DFT results

With HSE06 on r2SCAN geometries, we obtain for a Ga atom (bonded to 4 O at 1.81 to 1.91 Å) (the lower in coupling of 2 such) in InGaZnO4 (amorphous, low density, 4.75 g/cm³) (defect-free, melt-quenched sample 1) (remark: such values missed their lab check; a learned potential made the glass) a ⁷¹Ga C_Q of -21.9 MHz.
With transition-state theory on optB88-vdW//r2SCAN+rVV10, we obtain for the reaction O-[C4H12NSi]* + MoO2Cl2 → O-MoOCl2(O[C4H12NSi])* at a full inhibitor layer of (dimethylamino)trimethylsilane (bound by SiMe3(NMe2) → SiC4H12N* + CH3*; 0.9 per nm²) on unpassivated a-Al2O3 slab without adsorbates (surface cell area 1.11 nm², p = 10 Pa) (remark: not checked against measurements; an unconfirmed saddle; one patch of a glass that a learned potential made; the product can fall back, so it assumes a further step that takes 1 s; with estimated vibrations) a log10(r_net / s⁻¹) per site at 250 °C, competing reactions neglected of -13.7, a log10(r_net / s⁻¹) per site at 400 °C, competing reactions neglected of -9.8 and a log10(r_net / s⁻¹) per site at 550 °C, competing reactions neglected of -10.0.
Calculations on CO adsorbed on bare Ta(110) (coverage 0.81 per nm², intact) with r2SCAN+rVV10 yield a q_ads (Bader, net) of -1.69 e and a work function change upon adsorption of -0.04 eV.
Calculations on gaseous CH3SiCl(CH3)SiCl2CH3 with ωB97X-D3(BJ) yield a permanent electric dipole moment (μ) of 1.91 D.
With r2SCAN+rVV10, we obtain for polar orthorhombic (Pca21) HfO2 with Al on 6.25% of the cation sites and compensating vacancies on 1.56% of the O sites ((111) film at +2% biaxial strain, one quasi-random Hf30Al2O63 cell) (remark: not checked against measurements) a mean static k value at fixed strain of 23.3, a static dielectric constant normal to the film at fixed strain of 24.2, an ε∞ (mean) of 4.61, a static dielectric constant for E ∥ a (long axis), clamped cell of 19.6, a constant-strain static dielectric constant, b-axis component of 24.5 and an εcc(0) at fixed strain, c being the polar axis of 25.8.
Calculations on H2O* → OH* + H* on Pt(111) with harmonic transition-state theory on RPBE//rev-vdW-DF2 yield a log10(kf/s⁻¹) at 200 °C of 2.4, a log10(kf/s⁻¹) at 300 °C of 3.9, a log10(kf/s⁻¹) at 400 °C of 5.0, a common logarithm of the rate constant of the back reaction in s⁻¹ per site, at 300 °C and unit coverages of 11.5 and a reactive sticking coefficient at 300 °C (log10) of -11.2.
Calculations on HfO2 (polar orthorhombic Pca2₁) doped with Sc on 6.25% of the cation sublattice and charge-balanced by vacancies on 1.56% of O sites ((111)-oriented film at +1% biaxial strain, single Hf30Sc2O63 special quasirandom structure) with HSE06 on r2SCAN+rVV10 geometries (remark: not checked against measurements) yield a theoretical bandgap (counting any defect levels) of 5.09 eV.
With LAK ΔSCF on r2SCAN geometries, we obtain for an O atom (bonded to 2 Hf at 2.03 to 2.16 Å and 2 W at 2.17 Å; 1.6 Å into the amorphous HfO2 from the electrode's outer plane) in a stack of HfO2 (amorphous) between the (110) faces of two tungsten electrodes (remark: atoms' shifts narrowly missed their lab check; one small model of the interface; the stack has a lower, rebuilt form; the shift's zero is unsure by a few tenths of an eV) an O 1s core-electron binding energy shift (ΔCEBE), zeroed at the mean for amorphous HfO2 lying 3 to 5.5 Å from the metal of 0.05 eV.
With HSE06 on r2SCAN geometries, we obtain for a Zn atom (bonded to 4 O; to 5 O without the defect; 3.71 Å from the defect) at an O vacancy (charge +2; the missing O was bonded to 1 In and 3 Zn; nearest metals Zn at 2.1 Å, In at 2.2 Å, Zn at 2.3 Å, Zn at 2.4 Å and In at 3.4 Å) in amorphous oxide of In and Zn in the atomic ratio 1:3 (remark: such values missed their lab check; a learned potential made the glass; includes a lasting rearrangement of the glass) a zinc-67 quadrupolar coupling C_Q of 21.0 MHz.
Calculations on an extra Cu atom in hydrogenated amorphous silicon carbide (SiC:H) with 42% H (charge -1, Fermi level at mid-gap, mean over cells' lowest sites) with DD-PBE0 on r2SCAN geometries (remark: not checked against measurements; the glass is a bond-switching model) yield a solution energy with a gas-phase Cu atom as reference of -1.22 eV.
With HSE06 on r2SCAN geometries, we obtain for a Ga atom (neighbours O at 1.81, 1.81 and 1.86 Å; nearest metal Ga at 2.72 Å; 1.59 Å from the defect) at an O vacancy (charge +1; the missing O was bonded to 3 Ga; nearest metals Ga at 1.6 Å, Ga at 1.7 Å, Ga at 2.6 Å, Ga at 3.3 Å and Ga at 3.4 Å) in amorphous oxide of Ga and Zn in the atomic ratio 5:1 (remark: a learned potential made the glass; the structure isn't a minimum in HSE06; this form is never the stable one in HSE06) a spin-up minus spin-down s-electron count in the atomic PAW sphere of 0.042 electrons, a p-orbital spin population in the atom's PAW sphere of 0.090 electrons and a l = 2 spin population in the atom's PAW augmentation sphere of 0.016 electrons.
With RPBE, we obtain for the Σ3 (110) twist grain boundary in CsCl-type NiAl (remark: not checked against measurements) an EGB of 0.446 J/m².
Calculations on phosphorus at an interstitial site (P_i) in rutile germanium dioxide in #136 (most stable configuration on the diffusion path) with hybrid DFT (HSE06) (remark: not checked against measurements) yield a lowest principal value of the force dipole tensor at defect charge q = +3, Fermi level at the top of the valence band (positive when it dilates the crystal) of 30.1 eV, an elastic dipole tensor, middle principal component, q = +3, EF at VBM, positive if the defect expands the lattice of 31.3 eV and an elastic dipole tensor, max. principal value (q = +3, EF at VBM, > 0 for expansion) of 35.8 eV.
Calculations on substitutional molybdenum on the silicon site (Mo_Si) in GeSi3 in #115 (ordered alloy, 1c site with 4 Si nearest neighbors at an average distance of 2.36 Å) with DFT (r2SCAN) yield a nearest-neighbour distance dNN of Mo (neighbour: Si), charge 0 of 2.45 Å, a molybdenum displacement from the lattice site in the 0 charge state of 0.05 Å, a nearest-neighbour distance dNN of Mo (neighbour: Si), charge -1 of 2.41 Å and a molybdenum displacement from the lattice site in the -1 charge state of 0.05 Å.
With r2SCAN+rVV10, we obtain for an unsupported (001) nanosheet comprising 6 cationic layers of antipolar Pbca-HfO2 (indices based on a 10.0 × 5.2 × 5.0 Å unit cell, +1.5% in-plane biaxial strain, no adsorbates) (remark: not checked against measurements; the k-mesh can miss a band edge) an electron affinity from the bulk CBM, averaged over both surfaces of 2.63 eV.
Calculations on a free-standing 1.09 nm thick (110) film of Ir in Fm-3m (8 atomic layers, with 9.5 O atoms/nm² adsorbed in an ordered layer on the top face, 300 K, current along [001]) with PBEsol on rescaled r2SCAN geometries (remark: not checked against measurements) yield a ballistic conductance per unit width at E − EF = -0.2 eV of 12.6 G₀/nm, a ballistic conductance per unit width at E − EF = -0.1 eV of 15.3 G₀/nm, a ballistic conductance per unit width at E − EF = +0.1 eV of 14.0 G₀/nm and a ballistic conductance per unit width at E − EF = +0.2 eV of 13.6 G₀/nm.
Calculations on gaseous AlMe2(OCH2CF3) (name: dimethyl(2,2,2-trifluoroethoxo)aluminium) with ωB97X-D3(BJ) yield a q_Hirshfeld(Al) of 0.60 e, a Hirshfeld partial charge on each Me ligand of -0.16 e and a Hirshfeld charge on the 2,2,2-trifluoroethoxo ligand of -0.26 e.
Calculations on the surface reaction Si2H6_ads → SiH3SiH2_ads + H_ads on Mo(110) with 5.3 × 10¹⁴ cm⁻² of preadsorbed Cl (A = 1.12 nm²) with harmonic transition-state theory on r2SCAN+rVV10//rev-vdW-DF2 (remark: the same calculation in rev-vdW-DF2 missed its lab check on clean surfaces' barriers; an adsorbate has partly split; it may split as it lands) yield a log10(kf/s⁻¹) at 200 °C of 13.0, a log10(kf/s⁻¹) at 300 °C of 13.0 and a log10(kf/s⁻¹) at 400 °C of 13.1.
With HSE06 on r2SCAN+rVV10 geometries, we obtain for layered hexagonal (held flat) Al0.83Sc0.17N with Lu on 16.7% of the cation sites (stress-free, one quasi-random Al32Sc8Lu8N48 cell) (remark: this method missed its lab check) a theoretical bandgap (counting any defect levels) of 2.80 eV.
Calculations on the gas-phase dissociation SbH2(SiMe3) → SbH(SiMe3) + H with PBE0-D3(BJ)//ωB97X-D3(BJ) (remark: not checked against measurements) yield a dissociation energy at 0 K of 2.70 eV.
With B2GP-PLYP-D3(BJ)//ωB97X-D3(BJ), we obtain for the gas-phase dissociation SeMe(iPr) → Se(iPr) + CH3 (remark: not checked against measurements) a dissociation energy at 0 K of 2.57 eV.
With one-shot HSE06 on r2SCAN+rVV10 orbitals and geometries, we obtain for a freestanding (-111)-oriented monoclinic HfO2 (P21/c) thin film with a thickness of 6 cation layers (lutetium doping in the outermost cation plane, 2 Lu in place of Hf plus 1 O vacancy per 44 Å², bare surfaces) (remark: the same calculation in r2SCAN+rVV10 missed its lab check) a segregation energy from the film's middle (negative if favorable) of -0.875 eV per Lu.
Calculations on a free-standing (112) slab of tetragonal (P42/nmc) ZrO2 with 8 cation layers (indices referred to a 3.6 × 3.6 × 5.2 Å cell, 3 O adsorbed as peroxide per 37 Å² surface cell on each side) with r2SCAN+rVV10 (remark: not checked against measurements) yield a surface stress fxx (x along the 5.08 Å cell edge, tensile > 0) of -1.59 N/m, a surface stress perpendicular to the 5.08 Å cell edge (tensile positive) of 2.58 N/m and a magnitude of the surface shear stress along the 5.08 Å cell edge of 0.01 N/m.
Calculations on H2O/Si(100)-(2×1) with NH2 and H on opposite ends of each dimer and every NH2 on the same side of the row (molecular adsorption, coverage 0.85 nm⁻²) with HSE06-D3//r2SCAN+rVV10 (remark: not checked against measurements) yield a binding energy to the surface (negative if bound) of -0.52 eV.